Crystal; Space group; System; Functional; Remark; Result
orthorhombic FrTl3I4; Cmmm, no. 65; neutral antisite Tl on the I sublattice (TlI) (next to 1 Fr and 5 Tl), 32 atoms per supercell; r2SCAN; -; net spin moment of the cell 2 μB
(100)-oriented monoclinic Ti2VPd8 surface; C2/m, no. 12; 13.1 Å thick film; PBEsol; -; surface energy 2.28 J/m2
Cs2TiClBr5; I4mm; (100) surface, 14.9 Å film; LDA; doubtful: it includes the strain energy of another functional's geometry; surface energy 0.14 J/m2
(110)-oriented cubic TiV2Mo surface; F-43m, no. 216; 6.5 Å thick film; HSEsol+SOC; -; calculated band gap 0.00 eV